Computed values

Within r²SCAN+rVV10, the reaction PCl3 → PCl2* + Cl* (opening one of the surface's Si-O bonds) on dried amorphous SiO2 surface exposing strained Si sites (free OH density 1.4 nm⁻²) (1.45 nm² cell) (remark: one patch of a glass that a learned potential made; the slab has a lower form) is found to have a d_TS(P–O) of the bond formed in the reaction of 2.04 Å, a d_TS(Cl–Si) of the bond formed in the reaction of 3.53 Å, a d_TS(P–Cl) of the bond cleaved in the reaction of 2.09 Å, a d_TS(O–Si) of the bond cleaved in the reaction of 2.13 Å, a minimum possible magnitude of the transition state's imaginary frequency of 180 1/cm and a zero-point energy correction to the transition-state energy relative to the separated reactants of 0.02 eV.
an O vacancy with 2 N in place of 2 O beside it near the interface of amorphous SiO2 on amorphous InGaZnO4 (model 2) (1.3 Å into the amorphous InGaZnO4 from interface 2) was studied in hybrid DFT (HSE06) (remark: one site in one model; this method missed its lab check), where its E(+2/0) − E_V, with E_V of amorphous InGaZnO4 equals 1.33 eV.